O vacancy with 2 neighboring O replaced by 2 N, near the a-SiO₂/a-InGaZnO₄ interface, 0.8 Å from interface 1 on the amorphous InGaZnO₄ side / r2SCAN meta-GGA (remark: one site in one model; a metastable level in HSE06; involves a charge at which two N have bonded as N2 or its anion; includes a wider rearrangement of the stack; an unsure charge correction; its depth differs with its charge; the same calculation in HSE06 missed its lab check) / Et − Ev (+2/+1), a-InGaZnO₄: 0.00 eV